Calculated properties

Ga₆PAs₃Sb₂ (Cm, no. 8) by DFT (PBEsol) -> mean distance between the Ga site and its first-shell neighbors 2.791 Å